Calculated properties

Calculations on the gas-phase protolysis Mo((CH3)3CN)2(N(CH3)2)2 + N2H4 → Mo((CH3)3CN)2(N(CH3)2)(NH2NH) + HN(CH3)2 with ωB97X-D3(BJ) yield a distance between the newly bonded Mo and N atoms in the first product of 1.96 Å, a Mayer bond index for the Mo-N bond formed in the first product of 1.03, a charge on Mo in the first product from Hirshfeld population analysis of 0.75 e, a newly formed H–N bond distance in product 2 of 1.01 Å and a BO_Mayer(H–N) of the new bond in product 2 of 0.98. With rev-vdW-DF2//r2SCAN+rVV10, we obtain for the ligand transfer F* + AlH(CH3)2 → H* + AlF(CH3)2, which hands H to a top In atom (originally bonded to 6 F) on (01-12) facet of InF3 (1.17 nm² cell) (remark: not checked against measurements) an adsorption energy E_ads prior to reaction, with negative values for exothermic adsorption of -2.31 eV, a reaction energy from the separated reactants to the separated products of -0.86 eV, an energy change from the separated reactants to the products as adsorbed, desorption not included of -2.44 eV and a desorption energy of the volatile product of 1.58 eV. Calculations on WOF4* → WF4* + O* on the Si-terminated tetragonal WSi2(112) surface with 3.2 N(CH3)2/nm² preadsorbed (1.24 nm² cell) with r2SCAN+rVV10//rev-vdW-DF2 (remark: the same calculation in rev-vdW-DF2 missed its lab check on clean surfaces' barriers; the barrier may be too high, as the path starts above the reactants' lowest state; the surface itself rearranges; a lower path, on which other bonds change too, may exist; only an estimate, as no saddle converged; further bonds break past the saddle) yield an activation barrier relative to the adsorbed reactant of 0.85 eV. Calculations on an In atom (bonded to 5 O; 3.22 Å from the defect) at interstitial H (charge +1; as a hydroxyl; nearest metals Ga at 2.3 Å, Zn at 2.5 Å, In at 2.6 Å, Ga at 3.0 Å and In at 3.2 Å) in amorphous In-Ga-Zn oxide (In:Ga:Zn = 2:3:1) with r2SCAN meta-GGA (remark: such values missed their lab check, which had only other elements; a learned potential made the glass; the sign means little, as η is near 1) yield a ¹¹⁵In C_Q of -128 MHz and a quadrupolar asymmetry parameter η_Q of 0.91. With r2SCAN+rVV10, we obtain for perovskite BaZrO3:Ge (1 Ge_Zr per 8 f.u.) (stress-free, space group Pm-3m, pseudocubic axes a ≤ b ≤ c) (remark: this method missed its lab check; its symmetry isn't settled) a soft-mode frequency along the a axis of 118 cm^-1, a soft-mode wavenumber along b of 118 cm^-1, a polar soft-mode frequency ω_SM along c of 118 cm^-1, a fraction of the a-axis ionic permittivity due to the soft mode of 0.37, a soft-mode share of the b-axis lattice permittivity of 0.37 and a proportion of the ionic dielectric response along c arising from the soft phonon of 0.37. With GGA-PBEsol, we obtain for Co (cobalt) (P6_3/mmc) (under a constant hydrostatic pressure of 4 GPa, in tension along [0001], other stresses relaxed, stress and strain counted from the hydrostatic state) a μ_tot (per 2-atom cell, 0% tensile strain) of 3.12 Bohr magnetons, a μ_tot (per 2-atom cell, 1% tensile strain) of 3.14 Bohr magnetons, a μ_tot (per 2-atom cell, 2.5% tensile strain) of 3.16 Bohr magnetons, a μ_tot (per 2-atom cell, 5% tensile strain) of 3.2 Bohr magnetons, a μ_tot (per 2-atom cell, 7.5% tensile strain) of 3.24 Bohr magnetons and a μ_tot (per 2-atom cell, 10% tensile strain) of 3.28 Bohr magnetons. With rev-vdW-DF2, we obtain for SiH3N(CH3)2/Si-terminated Mo3Si(110) with an F precoverage of 14.8 nm⁻² (1.35 nm² cell) (remark: this method missed its lab check on clean surfaces; the surface itself rearranges; the layer rearranges into a lower form than its reference; an adsorbed state may be short-lived; it may split as it lands; may include a further rebuilding of the surface) an adsorbate binding energy (negative = attractive) of -0.61 eV. With HISS, we obtain for the V_Al–C_N center in AlN (aluminum nitride) (net spin 0 μB at charge 0 and 1 μB at charge -1, in a metastable form at charge 0) (remark: one charge is never the lowest (negative U); the same atoms are lower as another defect; a lower electronic state was found) a generalized coordinate change ΔQ, charge states 0/-1 of 1.06 amu^½ Å and a maximum atomic displacement between charge states 0 and -1 of 0.09 Å. With r2SCAN+rVV10, we obtain for an antipolar o-Hf0.5Zr0.5O2 (211) film (Pbca, freestanding, 5 cation layers thick) (indexed on a 10.0 × 5.2 × 5.1 Å cell, Hf and Zr in alternate planes, with 3 HF taken up on each face per 90 Å² cell) (remark: not checked against measurements; sensitive to the arrangement of H) a percentage change from bulk in the separation of cation layers 1 and 2 (labelled from the surface whose vacuum level is higher) of 0.5 %, a percentage change from bulk in the separation of cation layers 2 and 3 (labelled from the surface whose vacuum level is higher) of 0.1 %, a percentage change from bulk in the separation of cation layers 3 and 4 (labelled from the surface whose vacuum level is higher) of 0.0 % and a percentage change from bulk in the separation of cation layers 4 and 5 (labelled from the surface whose vacuum level is higher) of 0.2 %. With r2SCAN meta-GGA, we obtain for a Ga atom (bonded to 4 O; to 5 O without the defect; 2.19 Å from the defect) at an O vacancy with one H 2.8 Å away (charge -1; as H on metal; the missing O was bonded to 3 Ga; the metals nearest to the vacant site are Ga at 1.5 Å, Ga at 1.7 Å, Ga at 2.2 Å, Ga at 3.2 Å and Ga at 3.3 Å) in amorphous indium-gallium oxide (1:5 In:Ga) (remark: not checked against measurements; a learned potential made the glass; metals trap two of the electrons, and in HSE06 such forms are almost never as stable as charge +1; without the cell's charged background, about 0.2 eV higher per unit of positive charge; with the core hole its sign may differ) a Ga 1s binding energy shift without final-state effects, relative to the Ga average in the defect-free film of 0.22 eV and a Ga 1s binding energy shift in the initial-state approximation, relative to the same atom without the defect of 0.59 eV. With HSE06 on r2SCAN geometries, we obtain for a Zn atom (bonded to 4 O; 3.55 Å from the defect) at an O vacancy holding one H (charge +1; as H on metal; the missing O was bonded to 1 Ga and 2 Zn; nearest metals Ga at 1.7 Å, Zn at 2.0 Å, Zn at 2.1 Å, Ga at 3.0 Å and Zn at 3.4 Å) in amorphous gallium-zinc oxide (1:2 Ga:Zn) (remark: such values missed their lab check; a learned potential made the glass) a zinc-67 quadrupolar coupling C_Q of 19.7 MHz. Calculations on an O atom (bonded to 1 H at 0.97 Å and 3 Hf at 2.27 to 2.39 Å; bonded to the added H; 2.3 Å into the amorphous HfO2 from the interface) at an O vacancy with added 2 H (charge +4; 0.3 Å into the amorphous HfO2 from the interface) in a stack of amorphous HfO2 on an amorphous SiO2 substrate with HSE06 hybrid DFT (remark: one small model of the interface; includes a wider rearrangement of the stack; an unsure alignment; the passivant doesn't stay bonded at the defect) yield an IAO-derived net atomic charge q(O) in the ground state of -0.78 e. With r2SCAN meta-GGA, we obtain for the point defect F_O in α-beryllium oxide (net spin 0 μB at charge -1 and 1 μB at charge -2) (remark: one charge is never the lowest (negative U); one charge would lose its carrier to a band) a generalized coordinate change ΔQ, charge states -1/-2 of 1.89 amu^½ Å and a maximum atomic displacement between charge states -1 and -2 of 0.38 Å. With r2SCAN on HSE06 geometries, we obtain for the N_O–N_O center in zircon (ZrSiO4) (charge +1, spin 1/2, about C1 symmetry, nucleus: Si with 3 O at 1.62 Å and 1 N at 1.77 Å, 2.57 Å from the atom with the most spin) (remark: a lower, rearranged state exists; the isotropic part lacks core polarization) an isotropic HFCC of ²⁹Si of -67.3 MHz and a silicon-29 dipolar hyperfine coupling constant (A∥ − A_iso)/2 of -6.76 MHz. Calculations on a regular Si-Si bond near the interface of SiO2 on relaxed Si0.75Ge0.25(001) (0.5 Å into the Si0.75Ge0.25 from interface 1, at a site bonded to 1 Ge + 1 O + 2 Si) with HSE06 hybrid DFT (remark: one site in one model) yield a M_tot (spin) for charge state 0 of 0.00 Bohr magnetons and a shortest distance across the site, Si-Si (charge state 0) of 2.32 Å. Calculations on the third transition state in the aqueous cleavage of the Si-As bond of SiH2(OH)-AsH2 (a cluster model of arsenic-doped silicon) by OH⁻ with N(CH3)4⁺ (3 further explicit waters, etchant at 1 mol/L, its parts already together, associative path; at this point: H transfer) with B3LYP-D4/C-PCM yield a r(Si–As_leaving) of 4.158 Å and a magnitude of the imaginary vibrational frequency of 1184 cm^-1. With DD-r2SCAN, we obtain for S on O's site next to Zr on Si's site in α-quartz SiO2 (P3221) (net spin 1 μB at charge +3 and 0 μB at charge +2, in a metastable form at charge +2) (remark: it has rearranged away from the named sites; an unsure charge correction) a generalized coordinate change ΔQ, charge states +3/+2 of 10.73 amu^½ Å and a maximum atomic displacement between charge states +3 and +2 of 0.69 Å. Calculations on the first transition state in the aqueous cleavage of the Si-O bond of SiF-O at a corner of the prism Si6O9, on the edge between its two triangles, whose other corners bear H (a cluster model of SiO2) by water (3 further explicit waters, in pure water, associative path; at this point: Si-O forms) with B3LYP-D4/C-PCM yield a r(Si–O_leaving) of 1.633 Å, a magnitude of the imaginary vibrational frequency of 112 cm^-1, an interatomic distance r(Si-O) for the developing bond of 2.277 Å and an attack angle relative to the bond to the leaving group of 83 degrees. Calculations on an O atom (neighbours Ga at 1.80 Å (which has 4 O), Zn at 1.92 Å (4 O), Zn at 1.94 Å (2 O); 3.05 Å from the defect) at an O vacancy holding one H (charge -1; as H on metal; the missing O was bonded to 1 Ga and 3 Zn; nearest metals Zn at 1.5 Å, Ga at 1.7 Å, Zn at 2.0 Å, Zn at 2.3 Å and Ga at 3.5 Å) in amorphous In-Ga-Zn oxide (In:Ga:Zn = 1:3:6) with r2SCAN ΔSCF (remark: not checked against measurements; a learned potential made the glass; metals trap two of the electrons, and in HSE06 such forms are almost never as stable as charge +1; without the cell's charged background, about 0.2 eV higher per unit of positive charge) yield an O 1s binding energy relative to the average for oxygen in the defect-free film of -0.47 eV. With PBEsol + harmonic transition-state theory on rescaled r2SCAN geometries and vibrations, we obtain for S_i diffusion in TiC (titanium carbide) (Fm-3m) (at rest S takes a site of C and pushes that atom out) (remark: not checked against measurements; the lowest interstitial has a host atom off its site, which may take a high barrier to reach; in the undisturbed crystal it would dissolve less, bind to vacancies much more strongly and perhaps move faster; a lower path may have been missed; most of the impurity would be trapped at vacancies, so a measured diffusivity would be lower; reaching this path from the most stable site may cost more) a log₁₀ D (D in m²/s) at 100 °C of -84.8, a log₁₀ D (D in m²/s) at 400 °C of -50.3, a log₁₀ D (D in m²/s) at 800 °C of -34.3, an activation energy for diffusion from the Arrhenius slope at 400 °C of 5.74 eV and a log₁₀ of the diffusivity prefactor in m²/s at 400 °C of -7.3. Calculations on gaseous Si(NH2)3 (name: triamidosilicon) with binary-encounter-Bethe (BEB) theory on G0W0 levels//ωB97X-D3(BJ) (remark: not checked against measurements) yield a total electron ionization cross section at 50 eV of 11.6 Å², a total electron ionization cross section at 70 eV of 12.2 Å², a total electron ionization cross section at 100 eV of 11.8 Å², a total electron ionization cross section at 200 eV of 9.26 Å², a total electron ionization cross section at 500 eV of 5.40 Å² and a total electron ionization cross section at 1000 eV of 3.26 Å². Calculations on an ordered monolayer of the carboxylic acid C3H6O2 (R-COOH → RCOO* + ½ H2, R = ethyl) on bare (110) surface of NiAl (3.46 molecules per nm², 2 per cell) with BEEF-vdW on rev-vdW-DF2 geometries (remark: not checked against measurements) yield a monolayer formation energy per molecule from the uncoated substrate and the vapor (negative values favorable) of -1.45 eV and a substrate work function before coating of 4.91 eV. Calculations on the C_S–C_S center in molybdenite (molybdenum disulfide) (P6_3/mmc) (2H polytype, at the measured lattice, charge 0, D3h symmetry, local vibrational mode: the 5th highest of 5, mostly of atoms other than the defect's C and C, in a phonon gap) with r2SCAN meta-GGA (remark: its lab check passed, but had no case like this) yield a harmonic frequency ω of 273 cm^-1 and a harmonic LVM frequency ω of the doubly ¹³C-labeled defect (both ¹²C replaced) of 272 cm^-1. Calculations on the V_O–C_O center in beta-gallium oxide (C2/m) (on the O site with 4 Ga neighbours at a mean 2.01 Å and the O site with 3 Ga neighbours at a mean 1.87 Å, net spin 0 μB at charge +2 and 1 μB at charge +1, in a metastable form at charge +1) with r2SCAN meta-GGA (remark: one charge is never the lowest (negative U); the host also self-traps holes; such energies were too low in their lab check) yield a classical (Franck-Condon) emission energy for radiative hole capture at charge +1 of 0.40 eV. With r2SCAN+rVV10, we obtain for a Pca2_1 Hf0.5Zr0.5O2(001) ferroelectric capacitor with RuAl(110) top and bottom electrodes in short circuit (10 cation planes thick, ordered alloy, CsCl-type RuAl strained to fit the film, abrupt single-domain model, polarization counted from cubic fluorite, planes counted from the interface that the polarization points away from) (remark: not checked against measurements) an out-of-plane polar displacement of cations relative to anions in cation layer 2 of 0.28 Å, an out-of-plane polar displacement of cations relative to anions in cation layer 3 of 0.29 Å, an out-of-plane polar displacement of cations relative to anions in cation layer 4 of 0.29 Å, an out-of-plane polar displacement of cations relative to anions in cation layer 5 of 0.29 Å, an out-of-plane polar displacement of cations relative to anions in cation layer 6 of 0.29 Å and an out-of-plane polar displacement of cations relative to anions in cation layer 7 of 0.29 Å. Calculations on initially bare Nb(110), after adsorbing 4.3 H per nm² (0.92 nm² cell) with r2SCAN+rVV10 yield a mean Bader charge per added hydrogen atom bonded to 3 Nb of -0.61 e and a mean length of the H-Nb bonds formed by added H with Nb coordination number 3 of 2.035 Å. Calculations on the point defect Hg_Al in alpha-alumina (net spin 2 μB at charge +1 and 1 μB at charge 0) with DD-r2SCAN yield a generalized coordinate change ΔQ, charge states +1/0 of 2.09 amu^½ Å and a maximum atomic displacement between charge states +1 and 0 of 0.13 Å. With rev-vdW-DF2, we obtain for an ordered monolayer of the phosphonic acid C12H27O3P (R-PO(OH)2 → RPO3* + H2, R = dodecyl) on clean Pt(111) single-crystal surface (3.75 molecules per nm², 1 per cell) (remark: this kind of calculation missed its lab check) a coating thickness t (highest atom of the surface before coating to highest atom of the monolayer, H ignored) of 13.5 Å. Calculations on a Zn atom (bonded to 4 O at 1.91 to 2.08 Å) in amorphous mixed oxide of indium, gallium and zinc in the atomic proportions 1:1:4 (defect-free, quenched sample 6) with r2SCAN with semicore states (remark: such values missed their lab check; a learned potential made the glass) yield a zinc-67 quadrupolar coupling C_Q of 23.1 MHz. With harmonic transition-state theory on rev-vdW-DF2, we obtain for the reaction cyclo[CH2CH2CH2CH2CH2CH2CHCH]* → cyclo[CH2CH2CH2CHCH2CH2CHCH]* + H* on Al/Cu-terminated θ-CuAl2(101) (remark: this method missed its lab check on barriers) a log10 k_fwd (s⁻¹) at 200 °C of -2.6, a log10 k_fwd (s⁻¹) at 300 °C of 0.1, a log10 k_fwd (s⁻¹) at 400 °C of 2.0, a log10 k_b (s⁻¹ per site, unit coverages) at 300 °C of 1.3 and a log10 of the fraction of gas-phase collisions with the surface that lead to reaction at 300 °C of -11.2. With DD-PBE0 on HSE06 geometries, we obtain for B on Si's site next to P on Si's site in Si2N2O (Cmc21) (charge +1, spin 1/2, about C1 symmetry) (remark: not fully relaxed) a total net spin on boron atoms of -0.01 electrons, a total net spin on nitrogen atoms of 0.93 electrons, a total net spin on oxygen atoms of 0.08 electrons, a total net spin on phosphorus atoms of 0.00 electrons and a total net spin on silicon atoms of 0.00 electrons. Calculations on near-interface V_O, amorphous HfO2 on 1L MoS2 (1.6 Å into the amorphous HfO2 from interface 2, total charge +1, reaction: H in the O vacancy → the vacancy + H on a nearby anion) with r2SCAN+rVV10 (remark: one path at one site in one model; the vacancy has moved by the end; may include a change elsewhere in the stack; only H's modes are counted; not checked against measurements) yield a ZPE correction to E_a,fwd with ordinary hydrogen (protium) of -0.081 eV, a zero-point energy of the transition state minus that of the reactant state, with deuterium of -0.058 eV, a ZPE correction to the reverse activation energy (H) of -0.196 eV, a ΔE_ZPE,rev (D) of -0.139 eV, a ΔE_ZPE (reaction, H) of 0.115 eV and a ΔZPE of reaction for D of 0.081 eV.